First-principles data

Within r²SCAN, ZrO₂:(Mg,W) in the polar Pca2₁ phase, on 6.25% and 6.25% of cation sites respectively (stress-free, single Zr₂₈Mg₂W₂O₆₄ special quasirandom structure, collective polarization reversal through the nonpolar tetragonal intermediate) (remark: the same calculation in r2SCAN+rVV10 missed its lab check; real films switch at far lower fields) is found to have an intrinsic coercive field from max. dE/dP along the path, forward switching of 6.4 MV/cm and an E_c,int from the path's maximum slope, backward direction of 5.4 MV/cm.
Within r2SCAN+rVV10, polar orthorhombic (Pca21) HfO2 with Gd on 6.25% of the cation sites and compensating vacancies on 1.56% of the O sites ((111) film at -3% biaxial strain, one quasi-random Hf30Gd2O63 cell, uniform polarization reversal with the polar and spacer layers swapping roles) (remark: this method missed its lab check; real films switch at far lower fields) is found to have an intrinsic coercive field from max. dE/dP along the path, forward switching of 8.7 MV/cm and an E_c,int from the path's maximum slope, backward direction of 8.7 MV/cm.
Within r2SCAN+rVV10, polar Pca2₁ Hf₀.₅Zr₀.₅O₂ with cation-site Al and anion-site H fractions of 3.12% and 1.56% respectively (zero stress, single Zr₁₆Hf₁₅AlO₆₃H SQS, homogeneous polarization switching via Pbcm, O ions crossing the cation planes) (remark: this method missed its lab check; real films switch at far lower fields) is found to have an intrinsic coercive field from max. dE/dP along the path, forward switching of 15.7 MV/cm and an E_c,int from the path's maximum slope, backward direction of 13.1 MV/cm.
Within r²SCAN, Ce-substituted Pca2₁ ZrO₂, 6.25% of cation sites (+2% biaxially strained (001) film, disorder represented by a single Zr₃₀Ce₂O₆₄ SQS, concerted polarization flip via Pbcm as the oxygens pass between cations from one side of their plane to the other) (remark: the same calculation in r2SCAN+rVV10 missed its lab check; real films switch at far lower fields) is found to have an intrinsic coercive field from max. dE/dP along the path, forward switching of 14.3 MV/cm and an E_c,int from the path's maximum slope, backward direction of 14.3 MV/cm.